Computed values

r2SCAN predicts that rhombohedral La₆O₁₂Rh (space group R-3, no. 148) has a mean Bader basin volume (La) of 18.9 Å³, a mean Bader basin volume (Rh) of 10.2 Å³ and a mean Bader basin volume (O) of 15.0 Å³.
r2SCAN+rVV10 predicts that AgMn2GeTe4 (space group I-42m) has a field gradient Vzz (Ag) of 1.57 ×10²¹ V/m², a field gradient's asymmetry (Ag) of 0.00, a field gradient Vzz (Mn) of 0.92 ×10²¹ V/m², a field gradient's asymmetry (Mn) of 0.00, a quadrupole coupling size (Mn) of 7.36 MHz and a highest NQR line (Mn) of 2.21 MHz.
r2SCAN gives tetragonal Eu₅HSi₃ (space group I422, no. 97) a mean Bader charge (Eu) of 1.22 e, a mean Bader charge (Si) of -1.78 e and a mean Bader charge (H) of -0.76 e.
r2SCAN gives tetragonal AuCu₂La₅ (space group I4/mcm, no. 140) an electrons per atom (filled shells, Au 5d) of 9.5 and a band centre from the Fermi level (filled shells, Au 5d) of -4.99 eV.